First-principles data

HfO2/SiO2 bilayer on (001)-oriented Si0.75Ge0.25 epitaxially strained to the Si lattice, Si vacancy (charge 0; spin moment 2 μB; 7.3 Å into the Si0.75Ge0.25 from the Si0.75Ge0.25/SiO2 interface at the channel's upper face; nearest its centre are Ge at 2.0 Å, Si at 2.1 Å and Ge at 2.3 Å) in a stack by PBEsol on HSE06 geometries (remark: atoms' shifts narrowly missed their lab check; one small model of the interface; the alloy is an ordered stand-in) => initial-state Si 2p binding-energy shift caused by the defect (mean over 4 atoms 3.8 Å from the defect's centre, the lower in value of 2 sorts there) -0.04 eV, initial-state Si 2p binding-energy shift caused by the defect (one atom 3.8 Å from the defect's centre, the higher in value of 2 sorts there) 0.01 eV, initial-state Si 2p binding-energy shift caused by the defect (mean over 4 atoms 3.9 Å from the defect's centre, the lower in value of 2 sorts there) -0.08 eV, initial-state Si 2p binding-energy shift caused by the defect (one atom 3.9 Å from the defect's centre, the higher in value of 2 sorts there) -0.04 eV, initial-state Si 2p binding-energy shift caused by the defect (one atom 4.4 Å from the defect's centre) -0.05 eV
SiO2 on (110) silicon, interstitial H (charge +1; 0.1 Å into the amorphous SiO2 from the interface; nearest its centre are H at 0.0 Å, Si at 1.5 Å and O at 2.4 Å) in a stack by PBEsol on HSE06 geometries (remark: atoms' shifts narrowly missed their lab check; one small model of the interface; atoms move off their sites) => initial-state Si 2p binding-energy shift caused by the defect (one atom 1.5 Å from the defect's centre) 0.71 eV, initial-state O 1s binding-energy shift caused by the defect (one atom 2.4 Å from the defect's centre, the lower in value of 2 sorts there) 0.31 eV, initial-state O 1s binding-energy shift caused by the defect (one atom 2.4 Å from the defect's centre, the higher in value of 2 sorts there) 2.49 eV, initial-state O 1s binding-energy shift caused by the defect (one atom 2.6 Å from the defect's centre) 0.31 eV, initial-state Si 2p binding-energy shift caused by the defect (one atom 2.7 Å from the defect's centre) 0.29 eV, initial-state O 1s binding-energy shift caused by the defect (one atom 2.8 Å from the defect's centre) 0.96 eV
Si4O5N2 on (001) silicon, Si dangling bond (backed by two N and one O) with added Cl (charge 0; 2.3 Å into the amorphous Si4O5N2 from the interface; nearest its centre are Cl at 1.0 Å, Si at 1.0 Å and O at 2.0 Å) in a stack by PBEsol on HSE06 geometries (remark: atoms' shifts narrowly missed their lab check; one small model of the interface) => initial-state Si 2p binding-energy shift caused by the defect (one atom 1.0 Å from the defect's centre) 0.76 eV, initial-state O 1s binding-energy shift caused by the defect (one atom 2.0 Å from the defect's centre) -0.02 eV, initial-state N 1s binding-energy shift caused by the defect (one atom 2.3 Å from the defect's centre) 0.05 eV, initial-state N 1s binding-energy shift caused by the defect (one atom 2.4 Å from the defect's centre) 0.18 eV, initial-state O 1s binding-energy shift caused by the defect (one atom 2.8 Å from the defect's centre) 0.02 eV, initial-state Si 2p binding-energy shift caused by the defect (mean over 2 atoms 3.2 Å from the defect's centre) 0.04 eV
pseudomorphic Si0.5Ge0.5 on Si(001), Ge vacancy (charge -2; 3.5 Å into the Si0.5Ge0.5 from the interface; nearest its centre are Si at 1.2 Å, Si at 2.1 Å and Ge at 2.1 Å) in a stack by PBEsol on HSE06 geometries (remark: atoms' shifts narrowly missed their lab check; one small model of the interface) => initial-state Si 2p binding-energy shift caused by the defect (one atom 1.2 Å from the defect's centre) 0.40 eV, initial-state Si 2p binding-energy shift caused by the defect (one atom 2.1 Å from the defect's centre) -0.42 eV, initial-state Ge 2p binding-energy shift caused by the defect (mean over 2 atoms 2.1 Å from the defect's centre) -0.66 eV, initial-state Si 2p binding-energy shift caused by the defect (one atom 3.5 Å from the defect's centre) -0.36 eV, initial-state Ge 2p binding-energy shift caused by the defect (mean over 2 atoms 3.5 Å from the defect's centre) -0.64 eV, initial-state Si 2p binding-energy shift caused by the defect (one atom 3.6 Å from the defect's centre) -0.19 eV
Al2O3 on (001) silicon, Si dangling bond (backed by two Si and one O) with P in place of the Si (charge -2; 0.5 Å into the Si from the interface; nearest its centre are P at 0.0 Å, Si at 2.2 Å and Si at 2.2 Å) in a stack by PBEsol on HSE06 geometries (remark: atoms' shifts narrowly missed their lab check; one small model of the interface; includes a wider rearrangement of the stack; the defect has rebonded away from its first site) => initial-state Si 2p binding-energy shift caused by the defect (one atom 3.9 Å from the defect's centre) -0.33 eV, initial-state Si 2p binding-energy shift caused by the defect (one atom 4.0 Å from the defect's centre) -0.33 eV